Q: What does r2SCAN give for bismuth iridate (Imma, no. 74)?
A: The mean atomic volume is 12.5 Å^3/atom.

Q: What does r2SCAN+rVV10 give for Br6ErMgRb (P312, no. 149)?
A: The mean atomic volume is 35.1 Å^3/atom.

Task: estimate the r2SCAN result for Ba2HfO6Zr (Fm-3m, no. 225).
Answer: mean atomic volume 14.7 Å^3/atom

Task: estimate the HSE06+D3 result for ZnAl2SnAs4 (I-4).
Answer: mean atomic volume 23.2 Å^3/atom

Q: What does r2SCAN give for CsCl-type iron monosilicide?
A: The mean atomic volume is 10.1 Å^3/atom.

Task: estimate the r2SCAN result for CuMnNi6 (Fm-3m, no. 225).
Answer: mean atomic volume 10.9 Å^3/atom

Q: What does r2SCAN give for HgMg3S4 (P-3m1, no. 164)?
A: The mean atomic volume is 20.3 Å^3/atom.

Task: estimate the r2SCAN+D4 result for Bi3Rh (Pnma, no. 62).
Answer: mean atomic volume 27.1 Å^3/atom

Q: What does r2SCAN give for Ge2Nb9Sb (P-3c1, no. 165)?
A: The mean atomic volume is 17.5 Å^3/atom.

Q: What does r2SCAN+D4 give for Pu2Te5 (Cmcm, no. 63)?
A: The mean atomic volume is 30.3 Å^3/atom.

Q: What does HSE06 give for GeLi2N2O2Si (Pmn2_1, no. 31)?
A: The mean atomic volume is 10.2 Å^3/atom.

Task: estimate the r2SCAN result for Ca2O4Pt (Pbca, no. 61).
Answer: mean atomic volume 12.7 Å^3/atom